amorphous Ta2O5 with 4.7 OH per nm², bis(ethylcyclopentadienyl)ruthenium adsorbed on a full inhibitor layer of ethanol (bound by EtOH + OH* → C2H5O* + H2O; 4.7 per nm²), less one molecule per cell,, 1.27 nm² cell, gas at 10 Pa by transition-state theory on ωB97M-V//r²SCAN+rVV10 (remark: not checked against measurements; one patch of a glass that a learned potential made; the slab has a lower form; with estimated vibrations) => log10 of the fractional coverage of physisorbed or chemisorbed intact molecules in equilibrium with the gas at 250 °C, not counting reactions -5.7